Computed values

Calculations on Pd₅La [P6/mmm, hexagonal] (r2SCAN-relaxed structure) with r2SCAN yield a resistivity–mean free path product for transport along a, constant-λ approximation of 15.2 ×10⁻¹⁶ Ω m², a c-axis ρ₀λ figure of merit in the constant-mean-free-path approximation of 8.25 ×10⁻¹⁶ Ω m² and a product of bulk resistivity and electron mean free path ρ0λ (constant λ, conductivity averaged over directions) of 11.9 ×10⁻¹⁶ Ω m².

With HSE06, we obtain for hafnium indium carbide MAX phase (r2SCAN-relaxed structure) a resistivity–mean free path product for transport along a, constant-λ approximation of 15.3 ×10⁻¹⁶ Ω m², a c-axis ρ₀λ figure of merit in the constant-mean-free-path approximation of 65.3 ×10⁻¹⁶ Ω m² and a product of bulk resistivity and electron mean free path ρ0λ (constant λ, conductivity averaged over directions) of 20.6 ×10⁻¹⁶ Ω m².

With PBEsol, we obtain for Lu2CoGa8 [P4/mmm] (r2SCAN structure) a resistivity–mean free path product for transport along a, constant-λ approximation of 10.7 ×10⁻¹⁶ Ω m², a c-axis ρ₀λ figure of merit in the constant-mean-free-path approximation of 27.5 ×10⁻¹⁶ Ω m² and a product of bulk resistivity and electron mean free path ρ0λ (constant λ, conductivity averaged over directions) of 13.4 ×10⁻¹⁶ Ω m².

With HSE06, we obtain for PtNbGe [Pnma, orthorhombic] (r2SCAN-optimized geometry with lattice parameters b < a < c) a resistivity–mean free path product for transport along a, constant-λ approximation of 21.5 ×10⁻¹⁶ Ω m², a ρλ along the b axis at constant λ of 23.5 ×10⁻¹⁶ Ω m², a c-axis ρ₀λ figure of merit in the constant-mean-free-path approximation of 19.6 ×10⁻¹⁶ Ω m² and a product of bulk resistivity and electron mean free path ρ0λ (constant λ, conductivity averaged over directions) of 21.4 ×10⁻¹⁶ Ω m².

With r2SCAN + spin-orbit coupling, we obtain for Bi₃Sr₂ [Pnna, orthorhombic] (structure relaxed with r2SCAN, axes chosen so that a > b > c) (remark: without dispersion, so weakly bound layers or chains may lie too far apart) a resistivity–mean free path product for transport along a, constant-λ approximation of 151 ×10⁻¹⁶ Ω m², a ρλ along the b axis at constant λ of 35.2 ×10⁻¹⁶ Ω m², a c-axis ρ₀λ figure of merit in the constant-mean-free-path approximation of 36.5 ×10⁻¹⁶ Ω m² and a product of bulk resistivity and electron mean free path ρ0λ (constant λ, conductivity averaged over directions) of 48.1 ×10⁻¹⁶ Ω m².

Calculations on AlPdCa [Pbcm, orthorhombic] (r2SCAN-relaxed structure, c < a < b) with LAK yield a resistivity–mean free path product for transport along a, constant-λ approximation of 44.9 ×10⁻¹⁶ Ω m², a ρλ along the b axis at constant λ of 14.4 ×10⁻¹⁶ Ω m², a c-axis ρ₀λ figure of merit in the constant-mean-free-path approximation of 21.1 ×10⁻¹⁶ Ω m² and a product of bulk resistivity and electron mean free path ρ0λ (constant λ, conductivity averaged over directions) of 21.5 ×10⁻¹⁶ Ω m².

With r2SCAN, we obtain for PdMg₃ [P6₃cm, hexagonal] (r2SCAN-relaxed structure) a resistivity–mean free path product for transport along a, constant-λ approximation of 13.4 ×10⁻¹⁶ Ω m², a c-axis ρ₀λ figure of merit in the constant-mean-free-path approximation of 11.7 ×10⁻¹⁶ Ω m² and a product of bulk resistivity and electron mean free path ρ0λ (constant λ, conductivity averaged over directions) of 12.8 ×10⁻¹⁶ Ω m².

Calculations on LaCuAl3 [I4mm] (r2SCAN structure) with PBEsol yield a resistivity–mean free path product for transport along a, constant-λ approximation of 18.7 ×10⁻¹⁶ Ω m², a c-axis ρ₀λ figure of merit in the constant-mean-free-path approximation of 24.3 ×10⁻¹⁶ Ω m² and a product of bulk resistivity and electron mean free path ρ0λ (constant λ, conductivity averaged over directions) of 20.3 ×10⁻¹⁶ Ω m².